{"compound": "intermetallic Li2Bi", "space_group": "Cmcm, No. 63", "system": "compare: structure", "method": "BEEF-vdW", "formation energy in BEEF-vdW [eV per atom]": -0.421, "spread of the formation energy over BEEF-vdW's ensemble [eV per atom]": 0.128, "spread of the energy above the lower structure in its try's report [meV per atom]": 9, "share of the ensemble in which it lies below the lower structure in its try's report [%]": 0.0}
{"compound": "LiGa2Al2", "space_group": "I4/mmm", "system": "compare: mixture", "method": "BEEF-vdW", "formation energy in BEEF-vdW [eV per atom]": -0.103, "spread of the formation energy over BEEF-vdW's ensemble [eV per atom]": 0.035, "spread of the energy above the mixture of its competing phases [meV per atom]": 25, "share of the ensemble in which it lies below the mixture of its competing phases [%]": 12}
{"compound": "antiperovskite Sc3InB", "system": "compare: mixture", "method": "BEEF-vdW", "formation energy in BEEF-vdW [eV per atom]": -0.383, "spread of the formation energy over BEEF-vdW's ensemble [eV per atom]": 0.106, "spread of the energy above the mixture of its competing phases [meV per atom]": 46, "share of the ensemble in which it lies below the mixture of its competing phases [%]": 2}
{"compound": "Sc3AsSe2I2", "space_group": "Immm", "system": "compare: mixture", "method": "BEEF-vdW", "formation energy in BEEF-vdW [eV per atom]": -1.459, "spread of the formation energy over BEEF-vdW's ensemble [eV per atom]": 0.129, "spread of the energy above the mixture of its competing phases [meV per atom]": 4, "share of the ensemble in which it lies below the mixture of its competing phases [%]": 0.0}
{"compound": "C54 TiGe2", "space_group": "Fddd", "system": "compare: mixture", "method": "BEEF-vdW", "formation energy in BEEF-vdW [eV per atom]": -0.364, "spread of the formation energy over BEEF-vdW's ensemble [eV per atom]": 0.193, "spread of the energy above the mixture of its competing phases [meV per atom]": 120, "share of the ensemble in which it lies below the mixture of its competing phases [%]": 44}
{"compound": "intermetallic Ca3Mg5Pd2", "space_group": "P4/mbm, No. 127", "system": "compare: mixture", "method": "BEEF-vdW", "formation energy in BEEF-vdW [eV per atom]": -0.384, "spread of the formation energy over BEEF-vdW's ensemble [eV per atom]": 0.089, "spread of the energy above the mixture of its competing phases [meV per atom]": 10, "share of the ensemble in which it lies below the mixture of its competing phases [%]": 0.0}
{"compound": "MoTcP2", "space_group": "P-6m2", "system": "compare: mixture", "method": "BEEF-vdW", "formation energy in BEEF-vdW [eV per atom]": -0.555, "spread of the formation energy over BEEF-vdW's ensemble [eV per atom]": 0.156, "spread of the energy above the mixture of its competing phases [meV per atom]": 16, "share of the ensemble in which it lies below the mixture of its competing phases [%]": 1}
{"compound": "Mg3Pt3Ge2Sb", "space_group": "I-4m2", "system": "compare: mixture", "method": "BEEF-vdW", "formation energy in BEEF-vdW [eV per atom]": -0.553, "spread of the formation energy over BEEF-vdW's ensemble [eV per atom]": 0.138, "spread of the energy above the mixture of its competing phases [meV per atom]": 52, "share of the ensemble in which it lies below the mixture of its competing phases [%]": 26}